First-principles data

We ran MACE-MPA-0 (machine-learned potential) on Al₃Au₃Se₅S [Cm] and found that its arithmetic mean of the Voigt and Reuss shear moduli is 19.91 GPa, its aggregate Young's modulus Y (VRH) is 54.07 GPa, its ω_max(Γ) of the simulation cell is 369.9 cm^-1, its ΔE_mix vs. R3̄m AuAlS₂ and R3̄m AuAlSe₂ is 3.651 meV per atom, its ν_VRH is 0.358 and its longitudinal sound speed in the polycrystalline material is 3.678 km/s.